HSE12s run on CdHgS2 (P3m1, No. 156), (11-20) surface plane, 4.1 Å film (remark: doubtful: it includes the strain energy of another functional's geometry) finished: surface energy σ = 0.24 J/m²
r2SCAN+D3(BJ)-ATM run on RbAgH2Br4 (I222, No. 23), (0 1 0) surface plane, 4.0 Å film finished: surface energy σ = 0.15 J/m²
PET-MAD-S 1.6 (machine-learned potential) run on Mg2LaPd (Cmcm, No. 63), (0 0 1) surface plane, 12.4 Å film finished: surface energy σ = 1.04 J/m²
HSE06 hybrid DFT run on Sc2N (P6_3mc, No. 186), (11-20) surface plane, 6.4 Å film (remark: doubtful: it includes the strain energy of another functional's geometry) finished: surface energy σ = 1.69 J/m²
WC run on Ti4RuPd (P4/mmm, No. 123), (1 0 1) surface plane, 5.8 Å film (remark: doubtful: it includes the strain energy of another functional's geometry) finished: surface energy σ = 2.57 J/m²
SevenNet-0 (machine-learned potential) run on Ta3Ni2 (I4/mmm, No. 139), (1 1 0) surface plane, 8.9 Å film finished: surface energy σ = 2.10 J/m²
MS-B86bl run on Ti3Ga (Pmmn), (100) surface, 4.6 Å film (remark: doubtful: it includes the strain energy of another functional's geometry) finished: surface energy σ = 1.97 J/m²
DFT (PBEsol) run on InGa3P3As (R3m), (11-20) surface, 5.9 Å film finished: surface energy σ = 0.74 J/m²
HSE06 hybrid DFT run on IrPtSi (F-43m), (110) surface, 11.9 Å film (remark: doubtful: it includes the strain energy of another functional's geometry) finished: surface energy σ = 2.26 J/m²
HSE06 hybrid DFT run on Rh3Ni (Pm-3m), (111) surface, 6.4 Å film (remark: doubtful: it includes the strain energy of another functional's geometry) finished: surface energy σ = 1.69 J/m²
DFT-LDA run on KYO2 (P63/mmc), (11-20) surface, 8.6 Å film (remark: doubtful: it includes the strain energy of another functional's geometry) finished: surface energy σ = 1.27 J/m²
r2SCAN meta-GGA run on Ti2Pd2Sn (R-3m, No. 166), (10-11) surface plane, 3.7 Å film finished: surface energy σ = 1.76 J/m²
SevenNet-0 (machine-learned potential) run on Mg2Ir2Al (Immm), (100) surface, 7.8 Å film finished: surface energy σ = 1.31 J/m²
r2SCAN meta-GGA run on Hf2Se3 (C2/c, No. 15), (0 1 0) surface plane, 16.7 Å film finished: surface energy σ = 0.64 J/m²
PET-OMat-S (machine-learned potential) run on rubidium hydrogen sulfide (RbHS) (R3m, No. 160), (11-20) surface plane, 12.9 Å film finished: surface energy σ = 0.16 J/m²
EAM (force field) run on CoNiCu2 (P-6m2, No. 187), (11-20) surface plane, 3.7 Å film finished: surface energy σ = 1.95 J/m²